First-principles data

Crystal & Symmetry & System & Method & Remark & Result \\
\hline
MgCdSn$_2$O$_6$ & R3 & -1% isotropic strain within the (0001) plane & MACE-MPA-0 (machine-learned potential) & - & E$_{strain}$ 2.590 meV atom⁻¹; half-trace of the in-plane stress tensor (compression negative) -3.293 GPa \\
BaFe$_2$PbO$_6$ & P4/mmm & (001) in-plane biaxial strain of -2.4%, no out-of-plane cell relaxation & MACE-MPA-0 (machine-learned potential) & - & E$_{strain}$ 16.23 meV atom⁻¹; half-trace of the in-plane stress tensor (compression negative) -9.074 GPa \\
Li$_2$NiZrO$_4$ & C2/m & -2.4% uniaxial deformation along [010] & MACE-MPA-0 (machine-learned potential) & - & E$_{strain}$ 3.740 meV atom⁻¹; uniaxial stress (tension positive) -4.874 GPa \\
Sc$_2$InAlN$_4$ & P2/m & -1% isotropic strain within the (010) plane & PBE & - & E$_{strain}$ 3.330 meV atom⁻¹; half-trace of the in-plane stress tensor (compression negative) -4.602 GPa \\
Ga2InN3 & P-3m1 & +2% uniaxial strain along [11-20], other dimensions held & GFN1-xTB (tight binding) & - & E$_{strain}$ 2.986 meV atom⁻¹; uniaxial stress (tension positive) 3.868 GPa \\
WMoO$_4$ & P-6m2 & +1% uniaxial deformation along [1-100] & r²SCAN+rVV10 & - & E$_{strain}$ 1.541 meV atom⁻¹; uniaxial stress (tension positive) 4.573 GPa \\
Au2BiScO4 & P-3m1 & +0.75% biaxial strain in the (0001) plane & PBEsol & - & E$_{strain}$ 0.550 meV atom⁻¹; half-trace of the in-plane stress tensor (compression negative) 0.871 GPa \\
BaSrHfTiO6 & Pmmm & -3% uniaxial strain along [001], other dimensions held & PBE+U & - & E$_{strain}$ 12.37 meV atom⁻¹; uniaxial stress (tension positive) -9.971 GPa \\
TaNb$_2$CN$_2$ & Imm2 & -1.5% isotropic strain within the (001) plane & MACE-MPA-0 (machine-learned potential) & - & E$_{strain}$ 7.178 meV atom⁻¹; half-trace of the in-plane stress tensor (compression negative) -7.034 GPa \\
Na2TaNbO6 & R3 & -1.5% biaxial strain in the (0001) plane & PET-OMat-S (machine-learned potential) & - & E$_{strain}$ 5.191 meV atom⁻¹; half-trace of the in-plane stress tensor (compression negative) -4.200 GPa \\
Zn$_4$SnGeSi$_2$N$_8$ & P1 & -2% isotropic strain within the (001) plane & PET-OMat-S (machine-learned potential) & - & E$_{strain}$ 9.544 meV atom⁻¹; half-trace of the in-plane stress tensor (compression negative) -6.614 GPa \\
Si2CGe & R3m & +1.5% uniaxial strain along [11-20], other dimensions held & PET-OMat-S (machine-learned potential) & - & E$_{strain}$ 1.634 meV atom⁻¹; uniaxial stress (tension positive) 2.181 GPa \\
SnPtSe$_4$ & P2/c & -2.4% uniaxial deformation along [010] & rev-vdW-DF2 & - & E$_{strain}$ 4.317 meV atom⁻¹; uniaxial stress (tension positive) -2.432 GPa \\
Li2MgPb & P63/mmc & -2.4% biaxial strain in the (10-10) plane & PBEsol & - & E$_{strain}$ 5.630 meV atom⁻¹; half-trace of the in-plane stress tensor (compression negative) -1.671 GPa \\
Pb$_3$Zr$_2$TiO$_9$ & Pm & +1% isotropic strain within the (001) plane & SevenNet-0+D3(BJ) (machine-learned potential) & - & E$_{strain}$ 1.523 meV atom⁻¹; half-trace of the in-plane stress tensor (compression negative) 1.681 GPa \\
Pb2TiSnO6 & P4mm & -1% uniaxial strain along [110] & LDA & doubtful: it relaxed to a cell whose proportions differ from the given one's by over 8% & E$_{strain}$ 0.299 meV atom⁻¹; uniaxial stress (tension positive) -0.535 GPa \\